Simulation summary

- FeSbTe (Pnma): DFT-HSE06 (remark: not the ground state; doubtful: it relaxed to a cell whose proportions differ from the given one's by over 8%) formation energy 0.02 eV/atom
- Mg4Au3In (R-3m), (10-10) facet, 4.1 Å thick film: DFT-HSE06 (remark: doubtful: it includes the strain energy of another functional's geometry) surface energy 0.87 J/m2
- BaFe2Si2 (I4/mmm), (101) facet, 3.8 Å thick film: DFT-r2SCAN (remark: doubtful: the reference from which the result counts may be unsound) surface energy 1.06 J/m2
- ScAlGe (P4/nmm), (100) facet, 15.4 Å thick film: r²SCAN+SOC surface energy 1.23 J/m2